Simulation summary

Mo self-diffusion in bulk bcc Mo | r²SCAN (remark: this method missed its lab check) | V_Mo formation energy: 3.06 eV | formation energy E_f of the Mo self-interstitial defect: 7.97 eV
Mo self-diffusion along the coincidence interface of Mo(110) with Si-terminated 3C-SiC(111), near-coincidence 6:5 cell, rotated through 19.5°, SiC layer under 2.3% and 0.2% in-plane strain | GGA-PBEsol (remark: the same calculation in r2SCAN missed its lab check; an idealized interface) | V_Mo formation energy: 1.20 eV | formation energy E_f of the Mo self-interstitial defect: 2.11 eV
Mo self-diffusion along the coincidence interface of Mo(110) with Ru(0001), matched at 15:16 surface cells, rotated by 24.7°, Ru strained by 3% and 0.9% | r²SCAN (remark: this method missed its lab check; an idealized interface) | V_Mo formation energy: 1.98 eV